MgNi3P2 in C2/m by r2SCAN → L* 75, CIELAB a* 3, b* value 3, chroma C* 4